First-principles data

- interstitial H near the orthorhombic Hf0.5Zr0.5O2(100)/amorphous SiO2 interface, 4.0 Å into the orthorhombic Hf0.5Zr0.5O2 from interface 2, bonded to 1 O at charge +1, bonded to 2 Hf + 1 Zr at charge -1: HSE06 (remark: one site in one model; a metastable level; the H stays a proton, with its electrons on the stack's own atoms; this method missed its lab check; includes rebonding) vertical level above valence band of orthorhombic Hf0.5Zr0.5O2 (charge -1 to 0) 0.73 eV, E(q = 0, geometry of q = -1) − E(q = 0, relaxed geometry) 2.22 eV, ΔQ (0/-1) 7.8 amu^½ Å
- gaseous WOCl3, name: trichlorooxotungsten: ωB97M-V without VV10//ωB97X-D3(BJ) permanent electric dipole moment 1.32 D
- WCl6 adsorption on Si(100)-2×1 with a single H on each atom of every dimer, non-dissociative adsorption, θ = 0.85 nm⁻²: r2SCAN+rVV10 (remark: not checked against measurements; the gap nearly closes, so it's sensitive to the cell and method) adsorbate binding energy E_b (more negative = stronger binding) -0.54 eV
- bare Ir(111), ordered monolayer of the phosphonic acid C12H27O3P (R-PO(OH)2 → RPO3H* + ½ H2, R = dodecyl), 5.24 molecules per nm², 1 per cell: rev-vdW-DF2 (remark: this kind of calculation missed its lab check) z_max(molecules) − z_max(uncoated surface), excluding H atoms 18.3 Å
- Ti(NH3)I on N/Ti-terminated TiN(100): rev-vdW-DF2 adsorbate net charge from Bader charge analysis 0.38 e, work-function difference between the surface with and without the adsorbate, one adsorbate per 1.07 nm² -0.15 eV, highest unscaled harmonic adsorbate frequency ω_max 3405 1/cm
- low quartz (SiO2), (H_{i}–H_{i}) defect complex, charge -1, spin 1/2, about C2 symmetry, nucleus: H with 1 H at 1.39 Å and 1 Si at 1.63 Å, part of the defect and with the most spin, mean of 2 alike: PBEsol on HSE06 geometries (remark: this charge is never the stable one) ¹H isotropic hyperfine coupling constant 602 MHz, ¹H anisotropic hyperfine constant b (A∥ = a + 2b) 5.82 MHz, Voronoi atomic spin population ρ 0.381 electrons
- hydroxylated α-Al2O3(0001) surface (15.3 bridging OH nm⁻²), reaction O-H* + Si(nPr)Cl3 → O-Si(nPr)Cl2* + HCl (first ligand exchange), slab model with a 1.37 nm² lateral cell: transition-state theory on HSE06-D3(BJ)//r2SCAN+rVV10 (remark: r2SCAN+rVV10 missed its lab check on barriers) log10(k/s⁻¹) from the adsorbed state at 100 °C -3.3, log10(k/s⁻¹) from the adsorbed state at 200 °C -0.2, log10(k/s⁻¹) from the adsorbed state at 300 °C 1.9, log10(k/s⁻¹) from the adsorbed state at 400 °C 3.3
- B-substituted Ga0.75Sc0.25N in the layered hexagonal phase, kept flat, with B at 4.17% cation-site occupancy, fully relaxed, single Ga34Sc12B2N48 SQS: r2SCAN+rVV10 (remark: not checked against measurements) ΔE vs. wurtzite (B4) 252.6 meV per formula unit
- monoclinic HfO2 in P2_1/c, #14, Mo_{Hf}, charge -2, spin 1, about C1 symmetry, nucleus: Hf with 7 O at 1.99 to 2.28 Å, 3.93 Å from the atom with the most spin: HSE06 (remark: hardly checked against measurements for such a metal; this charge is never the stable one; the isotropic part lacks core polarization) hafnium-177 hyperfine interaction tensor eigenvalue closest to zero 4.23 MHz, intermediate-magnitude principal value of the ¹⁷⁷Hf hyperfine tensor 4.49 MHz, largest-magnitude principal value of the ¹⁷⁷Hf hyperfine tensor 5.27 MHz
- RuAl in Pm-3m, Fe on Al's site: r²SCAN net Bader charge of iron 0.52 e, local magnetic moment on Fe 2.78 μ_B, V_rel -1.1 Å^3, closest Fe-Ru contact 2.56 Å, closest Fe-Al contact 2.99 Å
- CHCHCHCCH on Cu(111): rev-vdW-DF2 minimum adsorbate–surface C–Cu distance 2.03 Å, longest carbon-hydrogen bond length in the adsorbate 1.11 Å, longest carbon-carbon bond length in the adsorbate 1.43 Å
- GaN (wurtzite), Be content 12.5% and Sn content 12.5% of cation sites, zero stress, one Ga36Be6Sn6N48 special quasirandom structure (SQS), single-domain: LDA (remark: the same calculation in r2SCAN+rVV10 missed its lab check) piezoelectric strain coefficient d33 3.5 pm/V, piezoelectric strain coefficient d31 -1.8 pm/V, piezoelectric strain coefficient d15 -3.5 pm/V, thin-film piezoelectric coefficient d33,f along c, substrate-clamped 2.54 pm/V